First-principles data

Crystal; System; Theory; Remark; Result
Ru(0001) with no preadsorbed species; band of the antisymmetric C-H stretch of CH3 bonded to N (2 modes per cell) at the reacting site before the step SiMe3* → SiMe2* + Me* (earlier: SiMe3(NMe2) dissociates at its bond to NMe2), 1.0 nm² supercell; rev-vdW-DF2; not checked against measurements; infrared intensity I_⊥ (per cell, field perpendicular to the surface plane) 0.0 km/mol
α-cristobalite SiO2(101) with a single-silanol density of 4.9 nm⁻²; "band of the Si-O stretch of O bonded to Al and Si (mixed with the Al-O stretch of O bonded to Al and Si; one mode per cell) at the reacting site before the step Al-O-H* + Hf(NMe2)4 → Al-O-Hf(NMe2)3* + HNMe2 (earlier: AlMe3 monomer binds at O-H and loses Me as CH4, then H2O replaces the grafted group's Me with OH, releasing CH4 (twice)), 1.6 nm² supercell"; PBEsol; "not checked against measurements; rough, from few k-points"; infrared band strength per cell, summed over the two in-plane axes 270 km/mol
Cu(100) with no preadsorbed species; "band of the rock of CH3 bonded to Si (the higher in wavenumber of 2 such; 3 modes per cell) at the reacting site after the step SiMe3(NMe2) → SiMe3* + NMe2*, 1.0 nm² supercell"; PBEsol; "not checked against measurements; the product may have lower forms"; infrared intensity I_⊥ (per cell, field perpendicular to the surface plane) 48 km/mol
(2×1) Si(001) with H termination everywhere else; band of the symmetric Si-H stretch of SiH3 bonded to Si (one mode per cell) at the reacting site after the step SiH3CH3(g) → SiH3* + CH3* (at the two atoms of one dimer (bare Si and bare Si)), 2.4 nm² supercell; r2SCAN+rVV10; "not checked against measurements; the product may have lower forms"; infrared intensity I_⊥ (per cell, field perpendicular to the surface plane) 30 km/mol
Al2O3(0001) (α phase, bare surface); "band of the Si-O stretch of O bonded to three Al and Si (mixed with the symmetric Al-O stretch of O bonded to three Al and Si; one mode per cell) at the reacting site after the step SiMe2(NMe2)2 → SiMe2(NMe2)* + NMe2*, 1.4 nm² supercell"; PBEsol; "not checked against measurements; other bonds also changed, which the equation doesn't show; the product may have lower forms"; infrared intensity I_⊥ (per cell, field perpendicular to the surface plane) 79 km/mol
bare (110) facet of GaAs; band of the Mo-Cl stretch of Cl bonded to Mo (one mode per cell) at the reacting site after the step MoO2Cl2 → MoO2Cl* + Cl*, 1.4 nm² supercell; rev-vdW-DF2; "not checked against measurements; the product may have lower forms"; infrared intensity I_⊥ (per cell, field perpendicular to the surface plane) 38 km/mol
bare (10-10) facet of GaN; band of the Mo-O stretch of O bonded to Ga and Mo (one mode per cell) at the reacting site after the step MoO2Cl2 → MoO2Cl* + Cl*, 1.0 nm² supercell; PBEsol; "not checked against measurements; the product may have lower forms; rough, from few k-points"; infrared band strength per cell, summed over the two in-plane axes 410 km/mol
hydroxylated (-111) face of monoclinic-phase HfO2 with singly coordinated OH at 2.3 nm⁻² and bridging OH at 2.3 nm⁻²; band of the O-H stretch of hydrogen-bonded OH bonded to two Hf (one mode per cell) at the reacting site after the step OH* + MeSO3H → O3SMe* + H2O, 1.3 nm² supercell; rev-vdW-DF2; "not checked against measurements; the product may have lower forms"; infrared intensity I_⊥ (per cell, field perpendicular to the surface plane) 76 km/mol
β-Si3N4(0001) surface terminated with 6.0 NH2 and 6.0 NH per nm²; "band of the skeletal bend at CH bonded to two C and Hf (mixed with the bend of CH bonded to two C and Hf; 2 modes per cell) at the reacting site after the step N-H* + Hf(MeCp)2Me(OMe) → N-Hf(MeCp)2(OMe)* + CH4, 1.5 nm² supercell"; PBEsol; "not checked against measurements; the product may have lower forms; rough, from few k-points"; infrared band strength per cell, summed over the two in-plane axes 97 km/mol
InGaZnO4 (amorphous, surface OH: 6.9 nm⁻²); "band of the symmetric Si-Cl stretch of Cl bonded to Si (the 2nd highest in wavenumber of 3 such; one mode per cell) at the reacting site before the step O-H* + O-Si(SiCl3)Cl2* → (O)2Si(SiCl3)Cl* + HCl (earlier: Si2Cl6 binds at O-H and loses Cl as HCl; SiCl3 = trichlorosilyl), 1.2 nm² supercell"; PBEsol; "not checked against measurements; one small patch, and a learned potential made the glass; rough, from few k-points"; infrared band strength per cell, summed over the two in-plane axes 210 km/mol
bare Rh(111); "band of the symmetric C-H stretch of CH3 bonded to C (the lower in wavenumber of 2 such; one mode per cell) at the reacting site after the step ZnEt2 → ZnEt* + Et*, 1.0 nm² cell"; r2SCAN+rVV10; "not checked against measurements; the product may have lower forms"; infrared intensity I_⊥ (per cell, field perpendicular to the surface plane) 1.4 km/mol
bare Ge(100), with buckled dimers (p(2×2)); band of the Ge-Cl stretch of Cl bonded to Ge (one mode per cell) at the reacting site after the step MoO2Cl2 → MoO2Cl* + Cl*, 1.3 nm² cell; rev-vdW-DF2; "not checked against measurements; the product may have lower forms"; infrared intensity I_⊥ (per cell, field perpendicular to the surface plane) 4.5 km/mol